Simulation summary

| formula | case | functional | d(Al–H) of the reacting bond in the second reactant [Å] | Mayer bond order of the reacting Al-H bond in the second reactant | Hirshfeld atomic charge q(Al) in the second reactant [e] |
|---|---|---|---|---|---|
| gas-phase ligand exchange Ni(acac)2 + AlH(CH3)2 → NiH(acac) + Al(acac)(CH3)2 | acac: acetylacetonate | ωB97X-D3(BJ) | 1.59 | 0.94 | 0.55 |